* BaSn2Te3(100) surface in C2/c, 14.0 Å film: TPSS computed VBM–CBM gap 1.0 eV
* CsTl2NbTe3Se in Cm: r2SCAN meta-GGA atomic volume 39 A^3/atom
* Hf2MnPd9 in P4/mmm, neutral vacant palladium site (site 2 of 4), 24-atom cell, from the pure elements: r2SCAN meta-GGA energy of formation 2.1 eV
* Pt5Au in P4/mmm: MS0 near-Fermi-level density of states (DOS, window half-width ≈ 0.4 eV) 1.320 states/eV per atom
* ordered Zr0.75Ti0.25Te2 in R-3m, two-dimensional structure, 2 layers: HSE06+D3(BJ) (remark: doubtful) near-Fermi-level density of states (DOS, window half-width ≈ 0.2 eV) 0.131 states/eV per atom
* zinc telluride in P6422: DFT (PBEsol) computed minimum vertical band gap 0.459 eV [observed: ZnTe (F-43m): band gap = 2.3 eV (300 K)]
* rock-salt indium phosphide in Fm-3m, tungsten dopant on an indium site, 12.5% W: HSE06 hybrid DFT near-Fermi-level density of states (DOS, window half-width ≈ 0.4 eV) 0.298 states/eV per atom
* FeCo4Ga5 in P4/mmm, (110) surface, 8.0 Å film: DFT (PBEsol) computed VBM–CBM gap 0.0 eV